First-principles data

Within HSE06 on r²SCAN+rVV10 geometries, (Mg, Ta) co-doped layered hexagonal AlN with 16.7% Mg and 8.33% Ta on the cation sites, layers held flat (in-plane lattice fixed to that of wurtzite (0001) at -2% biaxial strain, one Al₃₆Mg₈Ta₄N₄₈ special quasirandom structure) (remark: this method missed its lab check) is found to have a calculated bandgap energy (counting any defect levels) of 1.50 eV.
Within ωB97X-D3(BJ), gaseous IrH(CO)4⁺ (doublet, cation of: tetracarbonylhydridoiridium) is found to have a max. bond angle C-Ir-H of 173 degrees.
The reaction Si-N + HBr → Si-Br + H-N of one molecule with one Si-N bond in vitreous Si₂N₂O (lowest among the bonds of this kind examined) was studied in rev-vdW-DF2 on r²SCAN+rVV10 geometries (remark: barely checked against measurements; a learned potential made the glass; probably about 0.2 eV too low, to judge by coupled cluster on molecules; the molecule may have easier ways to react; the attacked bond doesn't fully break), where its transition state energy ETS (referenced to the free gas and pristine glass) equals 0.68 eV.
the aqueous cleavage of the Si-As bond of Si(OH)3-AsH2 (a cluster model of arsenic-doped silicon) by water (in neat water with 3 additional explicit waters, associative route) was studied in ωB97M-V/SMD//B3LYP-D4 (remark: this method missed its lab check), where its relative electronic energy of the pre-reactive complex (separated reactants set to zero) equals -40.4 kJ/mol, its electronic energy of the first saddle point (Si–O bond formation) measured from the separated reactants equals 1.9 kJ/mol, its ΔE_elec of the first intermediate (adduct) vs. separated reactants equals -0.1 kJ/mol, its Eel(TS2, Si–As cleavage) − Eel(separated reactants) equals 37.7 kJ/mol, its ΔEel(separated reactants → IM2, bond broken and new group on the central atom) equals 28.4 kJ/mol and its third transition-state electronic energy for 2 hydrogen transfers, referenced to infinitely separated reactants equals 30.5 kJ/mol.